According to PBE0-D3(BJ)//ωB97X-D3(BJ), the gas-phase abstraction reaction between Hf(N(CH$_{3}$)$_{2}$)4 and OH producing Hf(CH$_{3}$NCH$_{2}$)(N(CH$_{3}$)$_{2}$)3 plus H$_{2}$O (remark: the same calculation in ωB97M-V missed its lab check on transition metals' reaction enthalpies) has a reaction enthalpy at 298 K of -118.8 kJ/mol.

At the PBE0-D3(BJ)//ωB97X-D3(BJ) level, the insertion Ta(CH$_{3}$)$_{3}$Cl$_{2}$(g) + SiHCl(g) → Ta(SiHCl$_{2}$)(CH$_{3}$)$_{3}$Cl(g) (remark: the same calculation in ωB97M-V missed its lab check on transition metals' reaction enthalpies) shows a reaction enthalpy at 298 K of -139.6 kJ/mol.

At the PBE0-D3(BJ)//ωB97X-D3(BJ) level, the gas-phase protolysis Mo(CH2CHCH2)Cp(CO)2 + (CH3)2NNH2 → Mo(CH3N(CH3)NH)Cp(CO)2 + CH3CHCH2 (remark: the same calculation in ωB97M-V missed its lab check on transition metals' reaction enthalpies) shows a reaction enthalpy at 298 K of 8.1 kJ/mol.

According to ωB97M-V//ωB97X-D3(BJ), the protolytic elimination of HF from Zr(NH$_{2}$)$_{2}$F$_{2}$ + NH$_{3}$ to form Zr(NH$_{2}$)$_{3}$F in the gas phase (remark: this method missed its lab check on transition metals' reaction enthalpies) has a reaction enthalpy at 298 K of 115.8 kJ/mol, a Gibbs energy of reaction at 100 °C and 1 bar of 119.3 kJ/mol, a Gibbs energy of reaction at 200 °C and 1 bar of 119.7 kJ/mol, a Gibbs energy of reaction at 300 °C and 1 bar of 119.9 kJ/mol and a Gibbs energy of reaction at 400 °C and 1 bar of 119.8 kJ/mol.

At the PW6B95-D3(BJ)//ωB97X-D3(BJ) level, the O-transfer channel of the gas-phase Ru(CH$_{2}$CHCHCH$_{2}$)(CO)$_{2}$ + N$_{2}$O reaction leading to RuO(CH$_{2}$CHCHCH$_{2}$)(CO)$_{2}$ + N$_{2}$ (remark: the same calculation in ωB97M-V missed its lab check on transition metals' reaction enthalpies) shows a reaction enthalpy at 298 K of -84.2 kJ/mol.

According to r²SCAN-D4//ωB97X-D3(BJ), the vapor-phase ligand metathesis of Si(CH$_{2}$CH$_{3}$)$_{2}$(CH$_{3}$)$_{2}$ with Zn(C$_{2}$H$_{5}$)$_{2}$ giving Si(CH$_{2}$CH$_{3}$)$_{3}$(CH$_{3}$) and Zn(C$_{2}$H$_{5}$)(CH$_{3}$) (remark: not checked against measurements) has a reaction enthalpy at 298 K of -8.1 kJ/mol.

At the CCSD(T)//ωB97X-D3(BJ) level, the protolytic elimination of HCl from CoCl$_{2}$ + CH$_{3}$OH to form Co(CH$_{3}$O)Cl in the gas phase (remark: the same calculation in ωB97M-V missed its lab check on transition metals' reaction enthalpies; a large T1 diagnostic) shows a reaction enthalpy at 298 K of 59.4 kJ/mol.

According to r²SCAN-D4//ωB97X-D3(BJ), the abstraction reaction Al(C$_{2}$H$_{5}$)$_{3}$ + H → Al(C$_{2}$H$_{4}$)(C$_{2}$H$_{5}$)$_{2}$ + H$_{2}$ in the gas phase has a reaction enthalpy at 298 K of -88.9 kJ/mol.

At the ωB97M-V//ωB97X-D3(BJ) level, the gas-phase protolysis PtClF(CO)2 + HF → PtF2(CO)2 + HCl (remark: this method missed its lab check on transition metals' reaction enthalpies) shows a reaction enthalpy at 298 K of 63.3 kJ/mol, a Gibbs energy of reaction at 100 °C and 1 bar of 64.4 kJ/mol, a Gibbs energy of reaction at 200 °C and 1 bar of 64.5 kJ/mol, a Gibbs energy of reaction at 300 °C and 1 bar of 64.7 kJ/mol and a Gibbs energy of reaction at 400 °C and 1 bar of 64.8 kJ/mol.

According to PW6B95-D3(BJ)//ωB97X-D3(BJ), the gas-phase conversion of the N,N'-dimethylacetamidinate complex Ir(Me-amd)(CO) to IrH(Me-amd)I(CO) by oxidative addition of HI (Me-amd: N,N'-dimethylacetamidinate) (remark: the same calculation in ωB97M-V missed its lab check on transition metals' reaction enthalpies) has a reaction enthalpy at 298 K of -242.4 kJ/mol.

At the PW6B95-D3(BJ)//ωB97X-D3(BJ) level, the gas-phase protolysis Ru(Me-amd)2(CO)2 + H2O2 → Ru(Me-amd)(OOH)(CO)2 + HMe-amd (HMe-amd: N,N'-dimethylacetamidine, Me-amd: N,N'-dimethylacetamidinate) (remark: the same calculation in ωB97M-V missed its lab check on transition metals' reaction enthalpies) shows a reaction enthalpy at 298 K of 61.8 kJ/mol.

According to ωB97M-V//ωB97X-D3(BJ), the gas-phase reaction between Zn(C$_{2}$H$_{5}$)$_{2}$ and CH$_{3}$ yielding Zn(C$_{2}$H$_{4}$)(C$_{2}$H$_{5}$) and CH$_{4}$ by abstraction has a reaction enthalpy at 298 K of -49.9 kJ/mol, a Gibbs energy of reaction at 100 °C and 1 bar of -47.5 kJ/mol, a Gibbs energy of reaction at 200 °C and 1 bar of -46.8 kJ/mol, a Gibbs energy of reaction at 300 °C and 1 bar of -46.1 kJ/mol and a Gibbs energy of reaction at 400 °C and 1 bar of -45.4 kJ/mol.

At the r²SCAN-D4//ωB97X-D3(BJ) level, gas-phase Ti(CH$_{3}$CH(CH$_{3}$)O)4 + HCOOH → Ti(CH$_{3}$CH(CH$_{3}$)O)3(HCOO) + CH$_{3}$CH(CH$_{3}$)OH (remark: the same calculation in ωB97M-V missed its lab check on transition metals' reaction enthalpies) shows a reaction enthalpy at 298 K of -9.0 kJ/mol.

According to PBE0-D3(BJ)//ωB97X-D3(BJ), the gas-phase oxidative addition Ir(C2H4)(acac) + HI → IrH(C2H4)(acac)I (acac: acetylacetonate) (remark: the same calculation in ωB97M-V missed its lab check on transition metals' reaction enthalpies) has a reaction enthalpy at 298 K of -231.5 kJ/mol.

According to r²SCAN+rVV10//PBE0-D3(BJ), the gas-phase reaction CHCCHCCO → CHCCCCO + H has a reaction enthalpy at 298 K of 310.7 kJ/mol.

According to PW6B95-D3(BJ)//ωB97X-D3(BJ), the vapor-phase ligand metathesis of SiHCl$_{3}$ with SiF$_{4}$ giving SiHCl$_{2}$F and SiClF$_{3}$ (remark: not checked against measurements) has a reaction enthalpy at 298 K of 5.5 kJ/mol.

According to CCSD(T)//ωB97X-D3(BJ), the gas-phase protolysis Al(CH3)3 + CH3SH → Al(CH3S)(CH3)2 + CH4 has a reaction enthalpy at 298 K of -115.3 kJ/mol.

At the PW6B95-D3(BJ)//ωB97X-D3(BJ) level, the gas-phase reaction Hf(CH3)2Cp2 + Si(NH2)4 → Hf(CH3)2(NH2)Cp + Si(NH2)3(cyclo[CHCHCHCHCH]) (second reactant: a molecular model of an amino group; surface modeled: silicon nitride) (remark: not checked against measurements) shows a reaction enthalpy at 298 K of 150.7 kJ/mol.

According to PW6B95-D3(BJ)//ωB97X-D3(BJ), the gas-phase protolysis Ga(CH3)2I + HI → Ga(CH3)I2 + CH4 has a reaction enthalpy at 298 K of -142.6 kJ/mol.

According to ωB97M-V//ωB97X-D3(BJ), the gas-phase protolysis Pt(CH3)(cod)Cl + HCl → Pt(cod)Cl2 + CH4 (cod: 1,5-cyclooctadiene) (remark: this method missed its lab check on transition metals' reaction enthalpies) has a reaction enthalpy at 298 K of -86.0 kJ/mol, a Gibbs energy of reaction at 100 °C and 1 bar of -80.5 kJ/mol, a Gibbs energy of reaction at 200 °C and 1 bar of -78.9 kJ/mol, a Gibbs energy of reaction at 300 °C and 1 bar of -77.0 kJ/mol and a Gibbs energy of reaction at 400 °C and 1 bar of -75.0 kJ/mol.

At the r²SCAN-D4//ωB97X-D3(BJ) level, the gas-phase ligand exchange RhH(CO)4 + Zn(C2H5)2 → Rh(C2H5)(CO)4 + ZnH(C2H5) (remark: not checked against measurements) shows a reaction enthalpy at 298 K of 38.3 kJ/mol.

According to PBE0-D3(BJ)//ωB97X-D3(BJ), the gas-phase ligand exchange TiCpCl3 + Al(CH3)3 → Ti(CH3)Cl3 + Al(CH3)2Cp (remark: not checked against measurements) has a reaction enthalpy at 298 K of 97.0 kJ/mol.

According to PW6B95-D3(BJ)//ωB97X-D3(BJ), the isolated-molecule (gas-phase) reaction Al(CH$_{3}$CH(CH$_{3}$)O)(CH$_{3}$)$_{2}$ + N$_{2}$H$_{4}$ → Al(CH$_{3}$CH(CH$_{3}$)O)(NH$_{2}$NH)(CH$_{3}$) + CH$_{4}$ has a reaction enthalpy at 298 K of -97.1 kJ/mol.

According to PW6B95-D3(BJ)//ωB97X-D3(BJ), the reaction RhCl3(g) + SiHCl3(g) → Rh(SiCl3)Cl2(g) + HCl(g) (remark: not checked against measurements; a ground state's spin is unsure) has a reaction enthalpy at 298 K of -84.9 kJ/mol.